Calculations on a complex of B replacing Si and O replacing N in β-silicon nitride (charge 0, Cs symmetry, local vibrational mode: the only one, mainly a stretch of N-B) with RPBE at r²SCAN's lattice (remark: may lie within the host's longitudinal optical band) yield a vibrational frequency in the harmonic approximation of 1164 cm^-1.
Calculations on the etch step *AlCl2 + Cl2(g) → *AlCl2-Cl + Cl (on 1 Al and 1 N) (Cl2 splitting its Cl-Cl bond; once the site has reacted with 2 Cl2) on unpassivated AlN(10-10) surface (0.93 nm² supercell) with r²SCAN+rVV10 (remark: not checked against measurements; other bonds change too; the product is barely a minimum; the product isn't quite the equation's) yield a reaction energy with the separated reactants as the zero of energy of -3.19 eV.
Calculations on W_Mo + H adatom pair in a suspended 2H-MoS2 monolayer with rev-vdW-DF2 (remark: not checked against measurements) yield a binding energy Eb for neutral defects (positive means attraction) of 0.00 eV.
With r²SCAN+rVV10, we obtain for the etch step (*Si)GeH3 → *SiH + GeH2(g) (GeH2 leaving) on Si(111) with one H on each top Si atom (1.15 nm² supercell) (remark: the saddle covers only part of the step) a zero-point correction to the activation barrier of -0.08 eV.
With r²SCAN+rVV10, we obtain for polar orthorhombic (Pca21) HfO2 with Sr on 3.12% of the cation sites and compensating vacancies on 1.56% of the O sites (-2% biaxially strained (001) film, disorder represented by a single Hf31SrO63 SQS, concerted polarization flip, polar and spacer layers exchanging roles) (remark: not checked against measurements) a switching barrier Eb of 88.5 meV per formula unit, an energy offset of the reversed-polarization state from the starting state, without dopant migration of 29.3 meV per formula unit and a half the switched polarization along c of 55.7 μC cm⁻².
With r²SCAN+rVV10, we obtain for the etch step *IrCl2 + *Cl → IrCl3(g) (the Ir is an adatom, and takes Cl from the terrace) on Ir(111) with 1.0×10¹⁴ cm⁻² Cl adsorbed on the terrace (1.02 nm² supercell) (remark: not checked against measurements; a lower path may exist; other bonds change too; the open-shell product is less sure) a max_(i<j) (Ej − Ei) along the reaction path, including desorption of 4.78 eV.
Calculations on atomic H adsorbed on bare amorphous InGaZnO4 (adsorbate surface density 0.86 × 10¹⁸ m⁻²) with r²SCAN+rVV10 (remark: a self-trapped state could be lower; the gap nearly closes, so it's sensitive to the cell and method; one small patch, and a learned potential made the glass) yield a Q_Bader(adsorbate), net of 0.62 e, a ΔE_vac on adsorption of -0.89 eV and an absolute net spin population of the adsorbate from Hirshfeld analysis of 0.00 μB.
Calculations on Y-doped Pbcn HfO2 (6.25 cat.% Y) with compensating O vacancies on 1.56% of O sites (relaxed lattice parameters and positions (zero stress), one Hf30Y2O63 SQS, no configurational averaging) with DFT (r2SCAN) (remark: not checked against measurements) yield a ΔE relative to the polar Pca2_1 phase of 48.6 meV per formula unit.